First-principles data

Task: estimate the r2SCAN+rVV10 result for an α-In2Se3-type monolayer of In2S3 (at -2% biaxial strain, uniform polarization reversal at fixed lattice, starting with the fourfold metal below and sixfold above, s is the path length over all atoms) (remark: not checked against measurements).
Answer: electrostatic potential step ΔV at path length s = 5.31 Å (upper minus lower vacuum) 1.67 V

Q: What does r2SCAN on HSE06 geometries give for Sn on Si's site next to a vacancy of O in alpha-quartz SiO2 (P3221) (charge -1, spin 1/2, about C1 symmetry, nucleus: O with 2 Si at 1.60 to 1.64 Å, 3.5 Å from the atom with the most spin) (remark: in a test radical the isotropic part was over 25% off the all-electron value)?
A: The Fermi contact hyperfine coupling a_iso of ¹⁷O is -33.0 MHz and the anisotropic ¹⁷O hyperfine coupling constant b (A∥ = a + 2b) is -2.21 MHz.

Q: What does harmonic transition-state theory on rev-vdW-DF2 give for the reaction cyclo[CH2CH2CH2CH2CH2CH2CHCH]* → cyclo[CH2CH2CH2CHCH2CH2CHCH]* + H* on Si-terminated IrSi(011) (axes b < a < c) (remark: this method missed its lab check on barriers)?
A: The log₁₀ of the forward rate constant k_f (s⁻¹) at 200 °C is -5.1, the log₁₀ of the forward rate constant k_f (s⁻¹) at 300 °C is -2.0, the log₁₀ of the forward rate constant k_f (s⁻¹) at 400 °C is 0.2, the base-10 logarithm of the per-site reverse rate constant in s⁻¹ at 300 °C and unit coverages is -4.7 and the log10 of the reactive uptake coefficient per gas-surface collision at T = 300 °C is -8.3.

Q: What does r2SCAN with HSE06 band edges give for substitutional cobalt on the carbon site in 4H-SiC (on the 2a site with 4 Si neighbours at a mean 1.89 Å, with the pure elements as reservoirs) (remark: not checked against measurements)?
A: The defect formation energy E^f for a mid-gap Fermi level is 4.56 eV and the favoured charge state with the Fermi energy at the middle of the band gap is 1 e.

Q: What does r2SCAN+rVV10 on rescaled rev-vdW-DF2 geometries give for an adatom of phosphorus on the (110)-oriented rhodium surface (1.6 P atoms/nm², most stable site) (remark: the same calculation in rev-vdW-DF2 missed its lab check on pure metals)?
A: The E_ad of P with μ_P = E(PH₃) − (3/2) E(H₂) (gas-phase molecules, negative if exothermic) is -2.79 eV.

Task: estimate the r2SCAN ΔSCF on r2SCAN+rVV10 geometries result for an O atom (bonded to H and C, and to Ru of the surface) of intact adsorbed MeOH on bare Ru(0001) (coverage 0.99 per nm²) (remark: not checked against measurements).
Answer: core-level O 1s binding-energy shift (relative to O bonded to H and C in gaseous MeOH, after adding the adsorbate-free surface's work function) -0.95 eV, initial-state part of the O 1s shift (relative to O bonded to H and C in gaseous MeOH, after adding the adsorbate-free surface's work function) 2.54 eV and final-state (screening) part of the O 1s shift (relative to O bonded to H and C in gaseous MeOH, after adding the adsorbate-free surface's work function) -3.49 eV

Task: estimate the transition-state theory on RPBE with PBEsol's prefactor result for a single Mo atom adsorbed on a pseudomorphic Co bilayer on Cu(100) (remark: not checked against measurements; functionals disagree on its spin; the added element's arrangement is assumed; the prefactor is assumed, and may be tenfold off).
Answer: exchange rate per path with a surface atom at 25 °C 110000 s⁻¹, exchange rate per path with a surface atom at 100 °C 3e+06 s⁻¹, exchange rate per path with a surface atom at 250 °C 1.3e+08 s⁻¹ and exchange rate per path with a surface atom at 400 °C 1.1e+09 s⁻¹

Task: estimate the DD-PBE0 result for an O vacancy in amorphous In-Zn oxide (In:Zn = 2:1) (168-atom sample no. 8) (remark: a learned potential made the glass; not checked against measurements; the highest saddle's energy is only estimated; corrected for the glass's own relaxation).
Answer: long-range diffusion barrier relative to the most stable site, q = +2 1.48 eV

Task: estimate the r2SCAN with HSE06 band edges result for W on Hf's site in HfZrO4 (P21) (an ordered alloy) (remark: spin-orbit coupling matters here, and is left out; less sure for a partly filled d or f shell; the host's gap may be too narrow).
Answer: double donor level (+2/+1) above E_v 3.07 eV, double donor level (+2/+1) below E_c 2.64 eV, donor level (+1/0) above E_v 3.35 eV and donor level (+1/0) below E_c 2.36 eV

Task: estimate the HSE06 on r2SCAN geometries result for a Zn atom (bonded to 4 O at 1.93 to 2.07 Å) in a-In–Ga–Zn–O with cation ratio In:Ga:Zn = 1:3:6 (defect-free, quenched sample 3) (remark: such values missed their lab check; a learned potential made the glass).
Answer: ⁶⁷Zn quadrupole coupling C_Q (eQV_zz/h) 16.9 MHz

Task: estimate the optB88-vdW//rev-vdW-DF2 result for the reaction Cu(dmap)2* → Cu(CH3N(CH3)CH2CH(CH2)O)(dmap)* + H* on Al-terminated θ-CuAl2(001) precovered with 1.6 dmap per nm² (1.83 nm² cell, dmap: 1-dimethylamino-2-propoxide) (remark: the same calculation in rev-vdW-DF2 missed its lab check on clean surfaces' barriers; the surface itself rearranges; the layer rearranges into a higher form than its reference, and a lower one may exist; a lower path, on which other bonds change too, may exist; it binds differently on the clean surface).
Answer: coverage-induced shift of the transition-state energy from its clean-surface value, both relative to the gas phase 1.73 eV

Q: What does RPBE//rev-vdW-DF2 give for c-[C(CHCH₂)CHCHCHCH]* + O* → c-[C(CHCH)CHCHCHCH]* + OH* on Ir(211)?
A: The activation energy E_a (reference: reactants adsorbed separately) is 1.86 eV.